DFT results

CoSrAs2O7 in No. 14, 600 K | r2SCAN+U | frequency at 50% cumulative lattice thermal conductivity: 49 cm-1 | frequency at 90% cumulative lattice thermal conductivity: 139 cm-1
SbTeSe in No. 12, 300 K | r2SCAN+rVV10 | frequency at 50% cumulative lattice thermal conductivity: 26 cm-1 | frequency at 90% cumulative lattice thermal conductivity: 67 cm-1